Calculated properties

crystal, symmetry, case, functional, result, experiment
NiPdCuSn, F4̄3m, -, WC, D(E) averaged from about 0.4 eV below to about 0.4 eV above E_F 0.526 states/eV per atom, -
SrSnO₃, Imma, "Y dopant on a Sr site, 1/6 substitution", optB88-vdW, calculated largest eigenvalue gap in the neighborhood of the Fermi level 1.695 eV; calculated energy gap between occupied and unoccupied states 0.000 eV, "undoped SrSnO3 (orthorhombic perovskite, Pnma): band gap 4.27 eV (indirect)"
Hf₆C₃N₂O, C2/m, -, SevenNet-0 (machine-learned potential), polycrystalline shear modulus in the Voigt-Reuss-Hill approximation 106.9 GPa; Young's modulus (Voigt–Reuss–Hill average) 276.7 GPa; Poisson's ratio ν_H in the Hill approximation 0.294; v_L (polycrystal) 5.289 km s⁻¹; v_t (polycrystal) 2.858 km s⁻¹; Debye temperature Θ_D from the average sound velocity 412.9 K, -
Ag₂InSe₂S, Cc, "Cd dopant on an In site, 1/6 substitution", DFT (r2SCAN), substitutional energy 0.99 eV, -